We ran r²SCAN+rVV10 on tetragonal ordered PbSe0.75S0.25 [P4/mmm, no. 123] and found that its net moment is 0.0 μB per atom.